Computed values

At the PBEsol level, wurtzite AlN doped with 16.7% In on the cation sites (single-domain (0001) epitaxial film, +2% biaxial strain, alloy modeled by one Al40In8N48 SQS) (remark: the same calculation in r2SCAN+rVV10 missed its lab check) shows a clamped-film piezoelectric coefficient d33,f along the film normal of 6.18 pm/V.
According to r2SCAN+rVV10, polar orthorhombic ZrO2 (space group 29) with a cation-site Ge fraction of 6.25% (single-domain (001) epitaxial film at -1% in-plane biaxial strain, single Zr30Ge2O64 SQS, 1 ∥ long axis, 3 ∥ polarization defined relative to the fluorite phase) (remark: not checked against measurements) has a clamped-film piezoelectric coefficient d33,f along the film normal of -4.09 pm/V.
At the PBEsol level, Sc-substituted polar orthorhombic HfO2 with Sc on 12.5% of cation sites and 3.12% of the O sites vacant to compensate it (single-domain (111) epitaxial film at 0% in-plane biaxial strain, single Hf28Sc4O62 SQS, 1 ∥ long axis, 3 ∥ polarization defined relative to the fluorite phase) (remark: not checked against measurements) shows a clamped-film piezoelectric coefficient d33,f along the film normal of -1.75 pm/V.
At the r2SCAN level, wurtzite Al0.75Sc0.25N doped with 16.7% Y on the cation sites (single-domain (0001) epitaxial film, +2% biaxial strain, alloy modeled by one Al28Sc12Y8N48 SQS) (remark: the same calculation in r2SCAN+rVV10 missed its lab check) shows a clamped-film piezoelectric coefficient d33,f along the film normal of 17.67 pm/V.